Simulation summary

Ba3HfTi2O9 (Amm2, orthorhombic) (uniaxial [001] strain of +2%) was studied in PBE (remark: doubtful), where its m_h* (harmonic average over directions) equals 1.716 mₑ.
Within LDA, MgSnV2O8 (Amm2, orthorhombic) is found to have a m_h* (harmonic average over directions) of 1.263 mₑ.
Within PBE, ScYAl2O6 (I-42m, tetragonal) is found to have a m_h* (harmonic average over directions) of 1.084 mₑ.
Within PBE+D3(BJ), Ga8Se7S (P3m1, trigonal) (pressure: 1 GPa) is found to have a m_h* (harmonic average over directions) of 0.205 mₑ.
Within revPBE+D3(BJ), lanthanum lutetium oxide (LaLuO3) (R-3c, rhombohedral) (pressure: 8 GPa) is found to have a m_h* (harmonic average over directions) of 0.950 mₑ.
Within PBE+U, Ba2SrHf3O9 (P4/mmm) (remark: doubtful) is found to have a m_h* (harmonic average over directions) of 1.315 mₑ.
β-Si3N4 (P63/m) (-1% uniaxial strain along [0001]) was studied in PBEsol, where its m_h* (harmonic average over directions) equals 1.038 mₑ, its energy relative to the unstrained structure equals 1.783 meV/atom and its uniaxial stress (tension positive) equals -4.961 GPa.
titanium orthosilicate (TiSiO4) (F-43m, cubic) was studied in r2SCAN (remark: doubtful), where its m_h* (harmonic average over directions) equals 1.655 mₑ.